Calculated properties

With HSE06 hybrid DFT, we obtain for Pd2Ag2Al in I4/mmm a DOS near E<sub>F</sub> (about ±0.2 eV) of 0.210 states/eV per atom. With DFT (PBEsol), we obtain for Hf<sub>2</sub>Mo<sub>2</sub>CN<sub>2</sub> in Imm2, orthorhombic a bulk modulus K of 268 GPa. With HSE06 hybrid DFT, we obtain for Ba2LaRuO6 in R-3 (+2% uniaxial strain along [11-20]) (remark: not the ground state) a frequency of the lowest Γ-point optical mode (negative values denote imaginary frequencies) of 34.49 cm^-1. With BEEF-vdW, we obtain for Cd3SnS3Se in R3m a calculated energy band gap of 0.00 eV.